First-principles data

| Compound | Symmetry | Case | Method | Remark | Result |
|---|---|---|---|---|---|
| HfZr2Ag | P4/mmm | - | HSE06 hybrid DFT | doubtful: it includes the strain energy of another functional's geometry | ΔEf -0.06 eV per atom |
| Zn8BS9 | Cm, #8 | middle pair | DFT (PBEsol) | - | pair interaction energy (negative = attractive) -0.287 eV |
| RbK2PtO4 | I-4m2, #119 | - | HSE06 hybrid DFT | - | N(E) within ~0.2 eV of EF 0.956 states/eV per atom |
| RaF2 | Fm-3m | (110) surface, 6.7 Å film | HSEsol | - | calculated direct band gap 6.622 eV |
| Hf6RuGa2 | P-62m, #189 | neutral Hf monovacancy (14-fold site), 27-atom cell | mBEEF | - | N(E) within ~0.4 eV of EF 0.921 states/eV per atom |
| MgHf4In5 | P4/mmm, #123 | (101) facet, 6.1 Å film | HSE06 hybrid DFT | - | calculated band gap Eg 0.00 eV |
| Sc4C3 | I-43d, #220 | substitutional Ru on the Sc site, 1 in 16 | PBEsol+DMFT | - | long-time d-shell moment in the paramagnet (maximum over sites) 0.191 μ_B; max. d-shell μ_inst 1.474 μ_B |
| Ga3Al4BN8 | Cm, #8 | neutral Al monovacancy (site 3 of 3), 32-atom cell | r2SCAN meta-GGA | doubtful: the cell, or its vacuum, may be too small for this result | average nearest-neighbor outward relaxation at the defect site 0.266 angstrom; largest displacement magnitude among host-lattice atoms 0.623 angstrom |
| namansilite (NaMnSi2O6) | - | substitutional Sn on the Mn site, 1 in 4 | optPBE-vdW | doubtful: it includes the strain energy of another functional's geometry | substitutional energy 0.62 eV |
| ordered In0.75Ga0.25As | R3m, #160 | - | SOGGA | - | calculated HOMO-LUMO gap 0.000 eV |
| Sc4PAsBi2 | P2/m | neutral Bi vacancy (site 2 of 2), 32-atom cell | r2SCAN meta-GGA | - | average nearest-neighbor outward relaxation at the defect site 0.041 angstrom; largest displacement magnitude among host-lattice atoms 0.070 angstrom |
| In5Ga3Se4S4 | P1, #1 | substitutional Br on the Se site (site 2 of 4), 1 in 8 | rVV10 | doubtful | substitutional energy 0.40 eV |